DFT results

One H2O molecule in normal-density SiO2 continuous random network generated by bond switching (deepest energy well in a single cell, centered 2.32 Å from the closest atom of the undisturbed matrix, with a closest contact of 1.85 Å between H and O) was studied in r2SCAN on r2SCAN+rVV10 geometries (remark: not checked against measurements; the glass is a bond-switching model), where its binding energy of the dissolved species in the host (free gas as zero, negative if bound) equals -0.41 eV.
Within r2SCAN ΔSCF, a complex of a Se vacancy and a Se vacancy (V_{Se}–V_{Se}) in 2H-WSe2 (2H polytype, at the measured lattice, charge 0, atom: Se with 3 W at 2.51 to 2.56 Å, 3.2 Å from the defect) (remark: such values missed their lab check, which had only other elements) is found to have a Se 3d core-electron binding energy shift (ΔCEBE) relative to the pristine lattice of 0.08 eV, an initial-state component of the selenium 3d XPS chemical shift, referenced to the defect-free host of 0.11 eV and a ΔE_B(Se 3d) due to final-state effects (vs. the pristine host) of -0.03 eV.
an isolated neutral Be–Na atom pair (lowest-energy electronic solution found, interaction potential in units of the bare nucleus–nucleus Coulomb energy) was studied in scalar-relativistic r2SCAN (remark: not checked against measurements), where its screening function at an interatomic distance of 0.6 Å equals 0.0868, its screening function at an interatomic distance of 0.7 Å equals 0.0604, its screening function at an interatomic distance of 0.8 Å equals 0.0430, its screening function at an interatomic distance of 0.9 Å equals 0.0317, its screening function at an interatomic distance of 1 Å equals 0.0245 and its screening function at an interatomic distance of 1.1 Å equals 0.0196.
Within r2SCAN+rVV10, an isolated slab with 5 metal-atom layers built from bulk Fm-3m HfO2 in the (111) orientation (unpassivated, symmetry enforced) (remark: not checked against measurements) is found to have an energy of the uncleaved crystal above the bulk monoclinic phase (space group P21/c) of 203.1 meV per cation.
Within ωB97M-V//r2SCAN+rVV10, tricarbonyl(1,3-cyclohexadiene)ruthenium adsorbed on a full inhibitor layer of acetylacetone (enol) (bound by Hacac + NH2* → C5H7O2* + NH3; 3.4 per nm²), less one molecule per cell, on amorphous Si3N4 with surface densities of 4.3 NH2 and 4.3 NH per nm² (simulation cell cross-section 1.16 nm²) (remark: not checked against measurements; one patch of a glass that a learned potential made; the slab has a lower form) is found to have a molecular adsorption energy (negative if bound) of -0.86 eV.
Within DFT-PBEsol, intermetallic Ni2Ga3 in P-3m1 (r2SCAN-relaxed structure) is found to have a product of bulk resistivity and electron mean free path for current along a, with constant mean free path of 11.3 ×10⁻¹⁶ Ω m², a ρ₀λ product along c (constant mean free path approximation) of 17.8 ×10⁻¹⁶ Ω m² and a resistivity-mean free path product ρλ in the constant-λ approximation (from the orientationally averaged conductivity) of 12.9 ×10⁻¹⁶ Ω m².
the reactant complex of the gas-phase protolysis Cu(iPr-amd) + HCl → CuCl + HiPr-amd (singlet; HiPr-amd: N,N'-diisopropylacetamidine, iPr-amd: N,N'-diisopropylacetamidinate) was studied in ωB97M-V//ωB97X-D3(BJ) (remark: not checked against measurements), where its relative enthalpy ΔH at 298 K (isolated reactants taken as zero) equals -56.2 kJ/mol.
the gas-phase reaction NbCl5(NCMe) → NbCl5 + MeCN (NCMe: acetonitrile) was studied in a collision-limit estimate on PBE0-D3(BJ) (remark: not checked against measurements), where its upper-bound log10 k(p→∞) at 200 °C, with k in s⁻¹ equals 9.2, its upper-bound log10 k(p→∞) at 300 °C, with k in s⁻¹ equals 10.5 and its upper-bound log10 k(p→∞) at 400 °C, with k in s⁻¹ equals 11.5.